DFT results

crystal; method; E − E_initial [eV]
Ru: the Ru(0001) surface with 1 C, 1 Ru and 3 H added, structure 17a3e7; DFT-r2SCAN; -0.74
HfO2: the (−111) surface of monoclinic HfO2 with 3 F, 1 O and 2 H added, structure 58b3e0; DFT-r2SCAN; -1.15